MoI4 + (CH3)2NNH2 → Mo(CH3N(CH3)NH)I3 + HI (protonolysis, gas phase)
functional: ωB97X-D3(BJ)
distance between the Mo and I atoms of the reacting bond in the first reactant: 2.53 Å
Mayer's bond order for the reacting molybdenum-iodine bond in the first-listed reactant: 1.28
Mo Hirshfeld charge (first reactant): 0.34 e
H–N interatomic distance for the bond undergoing reaction in the second reactant: 1.01 Å
MBO of the reacting H–N bond in reactant 2: 0.99

the gas-phase protolysis MoF5I + HI → MoF4I2 + HF
functional: ωB97X-D3(BJ)
r_Mo–I (new bond in product 1): 2.61 Å
MBO(Mo–I) for the new bond in the first product: 1.26
first product's Hirshfeld charge on molybdenum: 0.88 e
new H–F bond length in the second product: 0.93 Å
Mayer bond order between the newly bonded H and F atoms in the second product: 0.97